{"formula": "fourth intermediate in the aqueous cleavage of the Si-Si bond of Si(OH)F2-SiH3 (a cluster model of silicon) by HF2⁻", "case": "3 further explicit waters, etchant at 1 mol/L, associative path; at this point: with the bond broken and a new group on the center", "xc": "ωB97M-V/SMD//B3LYP-D4", "IAO-derived charge of the silicon center [e]": 2.06, "IAO charge on the leaving Si [e]": -0.27}
{"formula": "the second transition state in the aqueous cleavage of the Si-Si bond of SiH(OH)-SiH2 in the ring SiH(OH)(SiH2)3 (a cluster model of amorphous silicon) by water", "case": "3 further explicit waters, in pure water, direct path with no adduct; at this point: 2 H transfers", "xc": "ωB97M-V/SMD//B3LYP-D4", "IAO-derived charge of the silicon center [e]": 1.22, "IAO charge on the leaving Si [e]": -0.32}